Y5Si3 (space group P63/mcm) by DFT (r2SCAN) -> elongation ratio of the Wulff shape 1, flatness of the Wulff construction 1.25, percentage of total facet area from the dominant form in the equilibrium morphology 26 %, average surface energy of the equilibrium crystal shape 1.312 J m⁻², energy of formation of a 5 nm nanocrystal -0.534 eV per atom, ECS sphericity 0.97
Nb2W3Mo2 (space group I4/mmm, #139) by DFT (r2SCAN) -> elastic shear modulus 112 GPa, Young modulus 294 GPa